Computed values

formula; symmetry; case; functional; remark; result; experiment
CdZnPbO4; P2/m; on the lattice of CdZnSnO4; r2SCAN meta-GGA; -; median energy of optical transitions 6.949 eV; -
YScZr6Cu4; Pmm2; -; r²SCAN+D3(BJ)-ATM; doubtful: it includes the strain energy of another functional's geometry; energy difference ΔE with respect to the I4mm ordered configuration -0.764 meV/atom; -
ZnNi5; #191; -; HSE06 hybrid DFT; -; net magnetization 0.52 μ_B/atom; -
ZrFe2Sn; #225; -; DFT (PBEsol); -; V/N 14.6 Å^3/atom; -
defect chalcopyrite CdAl2Se4; I-4; +0.8% biaxial strain in the (001) plane; r2SCAN meta-GGA; -; strain along the (001) plane normal -0.956 %; -
ordered CdPbSb1.5P0.5; #5; -; PET-MAD-S 1.6 (machine-learned potential); -; V/N 33.8 Å^3/atom; -
Rb2LaYTe4; #10; -; vdW-DF-cx; -; V/N 37.9 Å^3/atom; -
KLiZn3O4; #8; (001) in-plane biaxial strain of +1%; HSE06 hybrid DFT; -; theoretical bandgap energy 3.33 eV; -
BaCrF6; #225; spiral order, spins rotating in 120° steps; r2SCAN meta-GGA; -; net magnetization 0.00 μ_B/atom; -
pyrite-type PdSe2; -; -; DFT (PBEsol); -; bulk modulus B 97 GPa; -
W2MoCo3; #25; (010) in-plane biaxial strain of +2.4%; r2SCAN meta-GGA; -; "lattice parameter a 2.735 Å; b-axis lattice constant 3.418 Å; lattice parameter c 8.437 Å; D_calc 13.48 g cm⁻³; avg. NN distance r_NN 2.549 Å; min. Mo–1NN distance 2.616 Å"; -
HfZrTiSnS8; P2/m; -; rev-vdW-DF2; -; theoretical bandgap energy 0.00 eV; -
NiTiPt; #74; pressure: 4.5 GPa; HSE06 hybrid DFT; -; theoretical bandgap energy 0.00 eV; -
MgRhCo2C; #123; (001) in-plane biaxial strain of +1.5%; SevenNet-0 (machine-learned potential); -; "ΔE vs. the undeformed cell 5.000 meV/atom; half-trace of the in-plane stress tensor (compression negative) 4.392 GPa"; -
Zr3Rh; #223; -; DFT (PBEsol); -; "D_calc 8.115 g cm⁻³; avg. NN distance r_NN 2.760 Å; lattice parameter a 5.361 Å; avg. NN distance at the Zr site (14 neighbors) 3.115 Å"; Zr3Rh (amorphous): density = 7.53 g/cm³ (melt-spun metallic glass, nominal composition)
TiNb5NiPt; #25; (100) in-plane biaxial strain of -0.75%; HSE06 hybrid DFT; -; "near-Fermi-level density of states (DOS, window half-width ≈ 0.2 eV) 0.481 states/eV per atom; ΔE vs. the undeformed cell 2.379 meV/atom; half-trace of the in-plane stress tensor (compression negative) -3.285 GPa"; -
HfNb2WC3; R3m; at 1.5 GPa; vdW-DF; -; V/N 12.8 Å^3/atom; -
CF4; #15; -; r²SCAN+D3(BJ); doubtful; directionally averaged hole effective mass (harmonic mean) 8.466 m0; -
AgCuAl2S4; #121; (001) in-plane biaxial strain of +0.5%; r2SCAN meta-GGA; -; conduction-band effective mass 0.25 m0; -
ordered Mg0.5Zn0.5Na2SiSe4; #38; -; r2SCAN meta-GGA; -; conduction-band effective mass 0.24 m0; -
CrPt4; #2; -; BEEF-vdW; -; net magnetization 0.00 μ_B/atom; -
ordered Zn0.5Hg0.5Se0.25Te0.75; #156; -; HSE06 hybrid DFT; -; theoretical smallest valence-to-conduction band gap at the same k-point 0.391 eV; -
TaFeGa5; #123; -; rSCAN; doubtful: the k-mesh, or the interpolation on it, may be too coarse; near-Fermi-level density of states (DOS, window half-width ≈ 0.2 eV) 0.469 states/eV per atom; -
Hf2NbSb; #123; -; PET-OMat-S (machine-learned potential); -; bulk modulus B 125 GPa; -